DFT results

r2SCAN meta-GGA gives an O atom (bonded to 1 Ga and 2 Zn; to 1 Ga and 3 Zn without the defect; 2.62 Å from the defect) at an O vacancy (charge +2; the missing O was bonded to 4 Zn; nearest metals Zn at 2.3 Å, Zn at 2.5 Å, Zn at 2.7 Å, Zn at 2.7 Å and Ga at 3.3 Å) in amorphous Ga-Zn-O with Ga:Zn = 1:1 (remark: such values missed their lab check; a learned potential made the glass) a quadrupole coupling C_Q of ¹⁷O of 4.16 MHz and a field-gradient asymmetry η of 0.62.
HSE06 on r²SCAN geometries gives Sn-substituted diamond (Fd-3m, Sn/(Sn+C) = 3.12%, Sn content 5.5×10²¹ cm⁻³) (periodic charge-neutral doping, pristine r2SCAN lattice constants, SOC not included) (remark: not checked against measurements; other states lie between the host-like edges) a calculated gap between the doped cell's filled and empty bands (at the sampled k-points) of 4.406 eV.
PBE0-D3(BJ)//ωB97X-D3(BJ) gives the gas-phase dipolar dissociation e⁻ + Cr(C6H6)(CO)2 → Cr(C6H6)(CO)⁻ + CO⁺ + e⁻ (remark: not checked against measurements; a ground state's spin is unsure) a thermochemical threshold energy at 0 K of 15.34 eV.
optB88-vdW//rev-vdW-DF2 predicts that CH2CCH on Al-terminated Ni2Al3(10-11) (remark: the same calculation in rev-vdW-DF2 missed its lab check) has a formation energy (against CH4(g) and H2(g)) of 2.41 eV.
HSE06 hybrid DFT gives Mg_Ti–F_O in tetragonal strontium titanium oxide (I4/mcm) (charge 0, spin 1/2, on the O site with 4 Sr and 2 Ti at a mean 2.49 Å, about C1 symmetry, nucleus: O with 2 Ti at 1.92 to 2.07 Å and 2 Sr at 2.62 to 2.72 Å, 2.57 Å from the atom with the most spin) (remark: this charge is never the stable one; some of the distortion may be the host's own) a principal ¹⁷O hyperfine value (smallest in size) of 4.14 MHz, a principal ¹⁷O hyperfine value (middle in size) of 4.66 MHz, a principal ¹⁷O hyperfine value (largest in size) of -66.6 MHz and a core-polarization part of the isotropic ¹⁷O hyperfine coupling of 20.7 MHz.
transition-state theory on r²SCAN+rVV10 predicts that the reaction O-H* + Cu(dmap)2 → O-Cu(dmap)* + Hdmap (first ligand exchange; dmap = 1-dimethylamino-2-propoxo) on hydroxylated (-111) surface of monoclinic HfO2, bearing 2.3 terminal and 2.3 bridging OH groups per square nanometre (surface supercell of 1.31 nm²) (remark: this method missed its lab check on barriers; the products lie above the transition state) has a log10 of the rate constant of crossing the barrier in s⁻¹ (from the adsorbed state, 100 °C) of 11.0, a log10 of the rate constant of crossing the barrier in s⁻¹ (from the adsorbed state, 200 °C) of 11.4, a log10 of the rate constant of crossing the barrier in s⁻¹ (from the adsorbed state, 300 °C) of 11.6 and a log10 of the rate constant of crossing the barrier in s⁻¹ (from the adsorbed state, 400 °C) of 11.8.
harmonic transition-state theory on r²SCAN+rVV10//rev-vdW-DF2 predicts that CH3C(CH)OH* → CH3C(CH)O* + H* on η2-CuAl(001) (Al/Cu-terminated, axis convention b < c < a) (remark: the same calculation in rev-vdW-DF2 missed its lab check on barriers) has a log10 of the forward rate constant in s⁻¹ (200 °C) of 8.8, a log10 of the forward rate constant in s⁻¹ (300 °C) of 9.6, a log10 of the forward rate constant in s⁻¹ (400 °C) of 10.1 and a log10 of the backward rate constant in s⁻¹ (300 °C, per site at unit coverages) of 0.7.
HSE06 hybrid DFT predicts that freestanding monolayer h-BN with Hf substituted at the N site (remark: the conduction band edge is a weakly bound state; such values missed their lab check) has a transition level below conduction band (+2/+1) of 6.81 eV.
optB88-vdW//rev-vdW-DF2 gives the splitting of adsorbed H2 into 2 adsorbed hydrogen atoms on the silicon-terminated (112) face of tetragonal WSi2 already carrying 9.6 hydrogen atoms per square nanometer (A = 1.24 nm²) (remark: the same calculation in rev-vdW-DF2 missed its lab check on clean surfaces' barriers) an activation barrier from the adsorbed reactant of 1.43 eV, an energy of the transition state relative to the gas-phase reactant of 1.33 eV and an energy of the transition state less that on the clean surface, both relative to the gas of 0.69 eV.
r²SCAN on HSE06 geometries gives H_i–B_Si in HfSiO4 (hafnium orthosilicate) (I41/amd) (charge +1, spin 1/2, about C1 symmetry, nucleus: Hf with 8 O at 2.05 to 2.33 Å, 2.33 Å from the atom with the most spin) a net spin on the atom (in its Voronoi cell) of -0.008 electrons.
PBEsol on HSE06 geometries predicts that N_O–N_O in anatase titania (I41/amd) (charge +1, spin 1/2, about Cs symmetry, nucleus: Ti with 5 O at 1.93 to 2.01 Å and 1 N at 2.05 Å, 2.05 Å from the atom with the most spin) (remark: this charge is never the stable one) has a net spin on the atom (in its Voronoi cell) of 0.147 electrons.
HSE06 (partly with r²SCAN force constants) + T-matrix and Boltzmann transport predicts that Zn_Si in beta-trisilicon tetranitride (P63/m) (neutral charge state, spin moment 2 μB, defect density 1×10²⁰ cm⁻³) (remark: the same calculation in r2SCAN missed its lab check; leaves out scattering by the defect's spin or reorientation; may not be converged in the phonon mesh; this method makes the pure crystal's conductivity far too high; the force constants are rough) has a lattice thermal conductivity at 300 K (perpendicular to c) of 53.1 W/(m K) and a lattice thermal conductivity at 300 K (along c) of 92.8 W/(m K).
ωB97X-D3(BJ) predicts that the product complex of the gas-phase protolysis Ru(acac)2(CO)2 + HCl → Ru(acac)Cl(CO)2 + Hacac (singlet; Hacac: acetylacetone (enol), acac: acetylacetonate) has a Ru-O distance (bond that the reaction breaks) of 2.16 Å, a Ru-O Mayer bond order (bond that the reaction breaks) of 0.19, a H-Cl distance (bond that the reaction breaks) of 4.32 Å, a H-Cl Mayer bond order (bond that the reaction breaks) of 0.00, a Ru-Cl distance (bond that the reaction forms) of 2.36 Å and a Ru-Cl Mayer bond order (bond that the reaction forms) of 0.94.
ωB97M-V/SMD//B3LYP-D4 predicts that Si–Si bond oxidation in SiH(SiH3)(OH)-SiH3 (Si cluster model) by aqueous ClO⁻ (one-step oxidation, [etchant] = 1 M, 3 extra explicit H2O) (remark: this method missed its lab check; only the oxidant's O transfer was searched, and its Cl transfer may be much faster) has a Gibbs energy barrier at 25 °C (largest rise from the reactants or any minimum reached first) of 37.2 kJ/mol, a log10 of the Eyring rate per bond in s⁻¹ (25 °C, 1 mol/L of etchant) of 6.3 and a log10 of the second-order Eyring rate constant per bond in L mol⁻¹ s⁻¹ (25 °C, dilute limit) of 6.3.
rev-vdW-DF2//r²SCAN+rVV10 gives NF3 on clean GaAs(110) (coverage 0.74 per nm², reacted: split into NF (on As and Ga) and 2 × F (on Ga), 2 F-N bonds opened) (remark: the same calculation in r2SCAN+rVV10 missed its lab check; other products may be lower) a reactive adsorption energy from the gas (negative if exothermic) of -3.81 eV.
r²SCAN+rVV10 gives a free-standing Hf0.5Zr0.5O2 slab (parent phase: monoclinic P21/c, orientation: (011), cation layers: 8) (alternate-plane Hf/Zr ordering, N-for-O substitution at 1 × (2 for 3) per 38 Å² of each face) (remark: not checked against measurements) a mean bond length of N bound to 4 cations (inside the film) of 2.12 Å and a mean Bader charge of N bound to 4 cations (inside the film) of -1.63 e.
r²SCAN+rVV10 predicts that a shorted PbTiO3-based FeCAP (P4mm phase, (001) orientation) with Rh(001) electrodes (16 cation planes thick, ending in TiO2 below and PbO above, fcc Rh strained to fit the film, abrupt single-domain model, at the top electrode) (remark: this method missed its lab check; carriers spilled into the film in r2SCAN+rVV10, so barriers and fields reflect a pinned band edge, not the interface; includes any change in the interface's bonding) has a change in the electron barrier on polarization switching (pointing away from the electrode minus toward it) of 0.03 eV and an effective screening length of 0.002 Å.
r2SCAN meta-GGA gives a Zn atom (bonded to 4 O; 2.87 Å from the defect) at interstitial H (charge -1; as a hydroxyl; nearest metals Zn at 2.5 Å, Ga at 2.5 Å, Ga at 2.6 Å, Zn at 2.9 Å and Ga at 3.1 Å) in a-InGaZnO (In:Ga:Zn = 1:2:1) (remark: such values missed their lab check; a learned potential made the glass; it may ionize in a larger cell; metals trap two of the electrons, and in HSE06 such forms are almost never as stable as charge +1; includes a lasting rearrangement of the glass) a quadrupole coupling C_Q of ⁶⁷Zn of -9.7 MHz and a field-gradient asymmetry η of 0.66.
HISS predicts that Au_Zr in m-zirconium oxide (M_tot = 1 μ_B at q = -2, M_tot = 0 μ_B at q = -3, metastable state at q = -2) (remark: it has rearranged away from the named sites; the host also self-traps holes; such values missed their lab check) has a vertical emission energy if radiative (hole capture at charge -3) of 1.80 eV and a vertical photoionization energy (hole release from charge -2) of 5.44 eV.
r²SCAN on HSE06 geometries predicts that Sn on Ga's site next to Zn on Ga's site in InGaZnO4 (P2/m) (Ga and Zn ordered in rows, charge +1, spin 1/2, about C1 symmetry, nucleus: O with 2 Ga at 1.90 to 2.15 Å and 2 Zn at 1.97 to 2.02 Å, 2.65 Å from the atom with the most spin) has a quadrupole coupling eQVzz/h of ¹⁷O of -2.46 MHz and a net spin on the atom (in its Voronoi cell) of 0.049 electrons.
rev-vdW-DF2 gives an ordered monolayer of the phosphonic acid C2H7O3P (R-PO(OH)2 → RPO3H* + ½ H2, R = ethyl) on (111) face of bare rhodium (3.22 molecules/nm², 1 per cell) a mean number of bonds to the surface of 2 per molecule and a mean bond length from the molecule's O to the surface's Rh of 2.12 Å.
r²SCAN+rVV10//rev-vdW-DF2 gives the reaction Ru(C2H5)Cp(CO)2* → Ru(C2H5)Cp(CO)* + CO* on Ru(10-15) precovered with 1.8 (Cp) per nm² (A = 1.69 nm²) (remark: the same calculation in rev-vdW-DF2 missed its lab check on clean surfaces' barriers; it binds differently on the clean surface) an energy of the transition state less that on the clean surface, both relative to the gas of 0.19 eV.
rev-vdW-DF2//r²SCAN+rVV10 predicts that the reaction O-Mn(iPr-amd)* + N2H4 → O-Mn(NHNH2)* + HiPr-amd (co-reactant's ligand exchange; following O-H* + Mn(iPr-amd)2 → O-Mn(iPr-amd)* + HiPr-amd; the grafted Mn is bonded to one O and one OH of the surface; iPr-amd = N,N'-diisopropylacetamidinato) on alpha-cristobalite SiO2 (101) surface, single silanol coverage 4.9 /nm² (surface supercell of 1.63 nm²) (remark: r2SCAN+rVV10 missed its lab check on barriers; a barrierless path may exist; a lower path may exist) has an activation barrier (from the adsorbed state) of 0.62 eV, a transition-state energy (relative to the separated reactants) of -0.47 eV, a reverse barrier (from the adsorbed products) of 0.13 eV and an overall barrier (largest rise from any state to a later one, desorption included) of 1.77 eV.
PBEsol ΔSCF on r²SCAN+rVV10 geometries predicts that an O atom (bonded to H and C; donating an H bond to O) of intact adsorbed acetic acid on hydroxylated h-La2O3(0001) with 10.0 OH nm⁻² (adsorption density 0.83 nm⁻²) (remark: its lab check passed, but had no case like this; one of several forms of this termination; the surface is metastable, as it has a lower form; at best metastable, as a reacted form is lower; a bond of the surface opens; a little less sure, as it converged slowly) has a core-level O 1s binding energy (from the vacuum level of the adsorbate-free surface, calibrated to one measured line) of 535.63 eV.
RPBE on r²SCAN geometries predicts that Pd_N in Ta4N3 (I4/mmm) (defect rock-salt structure with ordered vacancies, lowest of the crystallographically distinct sites) (remark: not checked against measurements) has a solution energy (against bulk Pd and N2) of 6.10 eV.
rev-vdW-DF2 on r²SCAN+rVV10 geometries predicts that the reaction Ga-O + NH3 → Ga-NH2 + H-O of one molecule with one Ga-O bond in glassy Ga2O3 (attack at the Ga of one GaO4 unit, 1.84 Å bond taken as typical, leaving O shared by 3 Ga at 114° and 114° to this bond) (remark: barely checked against measurements; a learned potential made the glass; other bonds change too; probably about 0.2 eV too low, to judge by coupled cluster on molecules; the search is unsure in glasses with a metal; the attacked bond doesn't fully break; includes a lasting rearrangement of the glass) has a transition-state energy (relative to the free gas and the empty glass) of 2.58 eV.
rev-vdW-DF2 predicts that Ta substituting for one Ni atom 3.4 Å beneath the (100) surface of ferromagnetic Ni has a height of Ta above the clean surface's top atoms of -3.40 Å, a displacement of Ta from the lattice site of 0.05 Å, a distance from Ta to the nearest Ni of 2.49 Å, a Bader charge of Ta of 1.22 e, a change in the slab's magnetic moment of -4.5 μB and a largest displacement of a host atom of 0.12 Å.
r²SCAN+rVV10 on r²SCAN geometries predicts that an extra Co atom in ordinary-density amorphous SiO2 built by bond switching (total charge +1, EF halfway between the band edges, sample mean over cells with the metal at each cell's lowest-energy site) (remark: not checked against measurements; the glass is a bond-switching model) has a solution energy (against bulk Co) of 2.44 eV and a solution energy (against a free Co atom) of -2.45 eV.
RPBE//rev-vdW-DF2 gives the reaction SiH3Cl* → SiH3* + Cl* on Si-terminated IrSi(011) (axes b < a < c) precovered with 8.9 Cl per nm² (A = 1.57 nm²) (remark: the layer rearranges into a higher form than its reference, and a lower one may exist) a reverse activation barrier from the separately adsorbed products of 2.10 eV and an energy of the transition state relative to the gas-phase reactant of 3.02 eV.
PBEsol ΔSCF on r²SCAN geometries predicts that Ag on Zn's site next to Sn on Zn's site in wurtzite ZnO (P63mc) (charge +1, atom: O with 2 Zn at 1.94 Å, 1 Sn at 2.11 Å and 1 Ag at 2.28 Å, 2.1 Å from the defect) (remark: such values missed their lab check) has a core-level O 1s binding-energy shift (relative to the perfect crystal) of 0.18 eV.
rev-vdW-DF2 gives EtOH adsorbed on bare tetragonal W2N(001), of the β-Mo2N type (coverage 0.68 per nm², intact) (remark: the surface is metastable, as it has a lower form) a shortest bond from adsorbate O to surface W of 2.20 Å.
r²SCAN-D4/SMD//B3LYP-D4 predicts that the aqueous oxidation of the Si-Si bond of SiF3-SiF3 (a cluster model of silicon) by peracetic acid (stepwise oxidation mechanism, 3 additional explicit waters, etchant concentration 1 mol/L) (remark: this method missed its lab check) has a Gibbs energy of the reactant complex relative to the separated reactants (25 °C) of -2.6 kJ/mol, a Gibbs energy of the first transition state relative to the separated reactants (Si-O forms, 25 °C) of -0.9 kJ/mol, a Gibbs energy of the first intermediate relative to the separated reactants (with the bond whole, 25 °C) of -19.9 kJ/mol, a Gibbs energy of the second transition state relative to the separated reactants (Si-O forms, 25 °C) of -0.6 kJ/mol, a Gibbs energy of the second intermediate relative to the separated reactants (with the bond whole, 25 °C) of -11.2 kJ/mol and a Gibbs energy of the third intermediate relative to the separated reactants (with the bond whole, 25 °C) of -8.4 kJ/mol.